formula; symmetry; case; method; remark; result
MoRuSi(110) surface; F-43m; t_film = 10.2 Å; r²SCAN+rVV10; -; density of electronic states g(E) within roughly 0.2 eV on either side of the Fermi level 0.556 states/eV per atom
Ga₃PAsSb; P3m1; -; r²SCAN+D3(BJ); -; density of electronic states g(E) within roughly 0.2 eV on either side of the Fermi level 0.012 states/eV per atom
MnP-type PtGe(001) surface; -; t_film = 6.0 Å; AM05; -; density of electronic states g(E) within roughly 0.2 eV on either side of the Fermi level 0.439 states/eV per atom
PdAgCuIn; P3m1; -; DFT-PBE; -; "density of electronic states g(E) within roughly 0.2 eV on either side of the Fermi level 0.343 states/eV per atom; average vF 8.322 10⁵ m/s; Voigt–Reuss–Hill shear modulus 28.03 GPa; E_Hill 76.68 GPa; stiffness matrix element C11 112.9 GPa; stiffness matrix element C12 77.27 GPa"
Mo₂CoS₄(100) surface; C2/m; t_film = 11.3 Å; DFT-r2SCAN; -; density of electronic states g(E) within roughly 0.2 eV on either side of the Fermi level 0.518 states/eV per atom
Cu₃Al₂; -; (001) surface slab, ~10 Å thick ({103} of the parent tetragonal lattice); DFT (LDA); -; density of electronic states g(E) within roughly 0.2 eV on either side of the Fermi level 0.317 states/eV per atom
CoNiSi₂(010) surface; Pmc2₁; t_film = 17.2 Å; DFT-PBE; -; density of electronic states g(E) within roughly 0.2 eV on either side of the Fermi level 0.417 states/eV per atom
IrCo2Ni; Pmmm; (110) surface, 6.3 Å film; DFT-r2SCAN; not the ground state; "density of electronic states g(E) within roughly 0.2 eV on either side of the Fermi level 0.865 states/eV per atom; spin polarisation of the electronic states near the Fermi level -59.45 %; largest single-site spin moment (m_max) 2.093 μ_B"